DFT results

Calculations on hexagonal Nb$_{2}$MoAlC$_{2}$ in No. 186 with PET-OMAD-S (machine-learned potential) yield an E$_{form}$ of -0.48 eV/atom.
Calculations on orthorhombic WNbSiN in No. 25 with r2SCAN+D3(BJ)-ATM yield an E$_{form}$ of -0.30 eV/atom.
Calculations on trigonal ordered LiBa$_{0.5}$Ca$_{0.5}$Sb in No. 164 with optB88-vdW yield an E$_{form}$ of -1.08 eV/atom.
Calculations on TiCr2SiC4 in P3m1 with WC yield an E$_{form}$ of 0.14 eV/atom.
With GGA-PBEsol, we obtain for Li2CdSnSe2Te2 in C2 an E$_{form}$ of -0.63 eV/atom.
With GGA-PBEsol, we obtain for tetragonal CsK$_{2}$Br$_{3}$ in No. 139 an E$_{form}$ of -1.85 eV/atom.
Calculations on trigonal BaYCu$_{2}$Ge$_{2}$ in No. 164 with PET-OMat-S (machine-learned potential) yield an E$_{form}$ of -0.55 eV/atom.
With LDA, we obtain for trigonal K$_{2}$RuO$_{2}$F in No. 164 (remark: doubtful: it includes the strain energy of another functional's geometry) an E$_{form}$ of -1.80 eV/atom.
Calculations on BaLaAg2Sb2 in P-3m1 with r²SCAN yield an E$_{form}$ of -0.89 eV/atom.
Calculations on IrPtNiAl3 in P4mm with rSCAN (remark: doubtful: it includes the strain energy of another functional's geometry) yield an E$_{form}$ of -0.90 eV/atom.
Calculations on rhombohedral Ti$_{2}$Nb$_{2}$Ru in No. 166 with SCAN+rVV10 yield an E$_{form}$ of -0.26 eV/atom.
With r2SCAN-L, we obtain for GeSi2C2Sn in P3m1 an E$_{form}$ of 0.46 eV/atom.
With MACE-MPA-0 (machine-learned potential), we obtain for Al5N2P2As in Imm2 (remark: doubtful: it relaxed to a cell whose proportions differ from the given one's by over 8%) an E$_{form}$ of -0.74 eV/atom.
Calculations on orthorhombic La$_{2}$Co$_{5}$PtAl$_{4}$ in No. 65 with r²SCAN (remark: doubtful) yield an E$_{form}$ of -0.40 eV/atom.
Calculations on Rb2HfF6 in Fm-3m with HSE yield an E$_{form}$ of -3.57 eV/atom.
With HSE, we obtain for trigonal Pt$_{3}$Ag$_{2}$Cu in No. 164 an E$_{form}$ of -0.13 eV/atom.